Computed values

Compound	Symmetry	System	Method	Remark	Distance between Mo and its nearest neighbor O in the +4 charge state [Å]
ordered Mg0.5Zn0.5O	Pmc21	Mo at an interstitial site, ordered alloy	hybrid DFT (HSE06)	the guest may have taken a host atom's site; this charge state isn't settled	1.80